Formula	Space group	Functional	Calculated band gap with SOC [eV]	lab value
cubic cadmium telluride (CdTe)	F-43m, no. 216	dielectric-dependent hybrid r²SCAN	1.64	band gap 1.49 eV (zincblende, 298 K, direct)
cubic cuprous bromide (CuBr)	F-43m, no. 216	dielectric-dependent hybrid r²SCAN	2.70	band gap 2.94 eV (cubic, 300 K, direct)
AgInTe2	I-42d	dielectric-dependent hybrid r²SCAN	0.95	band gap 0.95 eV (chalcopyrite)
CdF2	Fm-3m	HSE06 hybrid DFT	5.22	band gap 8.0 eV (approximate value)